DFT results

[MACE-MPA-0 (machine-learned potential)] Ca1 Pt1 Se3 [P63/mmc, hexagonal] (remark: doubtful: it relaxed to a cell whose proportions differ from the given one's by over 8%): formation energy from the elements = -0.7 eV per atom
[optPBE-vdW] Ag1 Fe2 Mg3 [P4/mmm, tetragonal]: formation energy from the elements = 0.1 eV per atom